{"formula": "Janus SnSSe", "case": "freestanding sheet, 1L", "xc": "PBE+D3(BJ)", "cleavage energy [J/m²]": 0.34}
{"formula": "ilmenite-type MgGeO3", "sg": "R-3", "case": "(11-20) surface, 7.4 Å film", "xc": "PBE", "remark": "doubtful: it includes the strain energy of another functional's geometry", "surface energy σ [J/m²]": 1.23}